DFT results

## Ti$_{4}$InPN$_{2}$ (space group P$\bar{6}$m2)
r²SCAN results
average net Bader charge per Ti atom: 1.52 e
average net Bader charge per In atom: -0.87 e
average net Bader charge per P atom: -1.38 e
average net Bader charge per N atom: -1.91 e

## Ag$_{2}$PdSnF$_{8}$ (space group P$\bar{1}$)
r²SCAN results
calculated hydrostatic deformation potential of the lowest direct gap (dE/d ln V): -0.85 eV
bulk modulus under hydrostatic loading: 29.3 GPa

## V$_{4}$Pd (space group Fmmm)
r²SCAN results
volume per atom: 13.6 A^3/atom

## Zr4NbNi4P4 (space group I4/m)
r²SCAN results
remark: metallic, and in good metals electrons carry most of the heat
Pugh's ratio B/G: 1.84
compressional wave velocity: 6.69 km/s
shear wave velocity: 3.76 km/s
mean sound velocity v$_{m}$: 4.18 km/s
characteristic Debye temperature Θ: 510 K
κ$_{min}$: 1.3 W/m-K